Calculated properties

MACE-MPA-0 (machine-learned potential) run on Hf3Mo4N7 (space group C2/m, #12) finished: K0 = 285 GPa
PET-OMat-S (machine-learned potential) run on A15 Nb3Ge finished: longitudinal wave velocity of the polycrystalline aggregate = 5.383 km/s, vt (polycrystal) = 2.727 km/s, θD^el = 352.0 K; vs experimental value: longitudinal speed of sound = 5.78 km/s (300 K), transverse speed of sound = 2.9 km/s (300 K), Debye temperature = 302 K